At the DFT-PBEsol level, KC in I41/acd shows a bulk modulus B of 21 GPa.
At the SevenNet-l3i5 (machine-learned potential) level, Pb2Lu2O7 in C2/m shows a bulk modulus B of 86 GPa.
According to PET-OMat-S (machine-learned potential), Al5ScN6 in P3m1 has a bulk modulus B of 178 GPa.
At the WC level, Cs3Cl2Br in Immm shows a bulk modulus B of 14 GPa.
At the SevenNet-0 (machine-learned potential) level, Al2Ga5PAs6 in R3m shows a bulk modulus B of 64 GPa.
According to PET-MAD-S 1.6 (machine-learned potential), Sn4GeS3Te2 in Cm (remark: doubtful: it relaxed to a cell whose proportions differ from the given one's by over 8%) has a bulk modulus B of 29 GPa.
According to DFT-PBEsol, Ag7Li in Fm-3m has a bulk modulus B of 102 GPa.
At the PET-OMat-S (machine-learned potential) level, CsCl-type TiNi shows a bulk modulus B of 154 GPa. As measured, it has a bulk modulus of 140 GPa (B2).
At the PET-OMat-S (machine-learned potential) level, Mn3Cu3ZnAl5 in P4mm shows a bulk modulus B of 127 GPa.
According to SevenNet-0 (machine-learned potential), In4C3 in R-3m has a bulk modulus B of 134 GPa.
According to PET-OMat-S (machine-learned potential), Hg3ZnSe4 in P-43m has a bulk modulus B of 45 GPa.
According to DFT-r2SCAN, AlSc5Y2N8 in P4/mmm has a bulk modulus B of 200 GPa.
According to PET-MAD-S 1.6 (machine-learned potential), CuLiCl2 in P4/mmm has a bulk modulus B of 51 GPa.
At the PET-OMat-S (machine-learned potential) level, AsAl2BN4 in Pm shows a bulk modulus B of 178 GPa.
At the MACE-MPA-0 (machine-learned potential) level, Hf5PbBa4O15 in P4/mmm shows a bulk modulus B of 163 GPa.
According to PET-MAD-S 1.6 (machine-learned potential), Sr2PH in P4/mmm has a bulk modulus B of 42 GPa.
According to PET-MAD-S 1.6 (machine-learned potential), SiZr5N6 in C2/m has a bulk modulus B of 215 GPa.
At the DFT-PBE level, SnAuNi2 in P42/mmc shows a bulk modulus B of 143 GPa.
According to PET-OMat-S (machine-learned potential), Sn2Hf2PI in P4mm has a bulk modulus B of 87 GPa.
According to MACE-MPA-0 (machine-learned potential), FeMg3F8 in Cmmm has a bulk modulus B of 87 GPa.
According to PET-OMat-S (machine-learned potential), MgHgSeTe in P4/mmm has a bulk modulus B of 51 GPa.
At the DFT-PBE level, AlGaSb2 in P3m1 shows a bulk modulus B of 47 GPa.
At the PET-OMat-S (machine-learned potential) level, VSrEuO4 in I4mm shows a bulk modulus B of 129 GPa.
According to MACE-MPA-0 (machine-learned potential), Ga4In4P3As5 in P3m1 has a bulk modulus B of 59 GPa.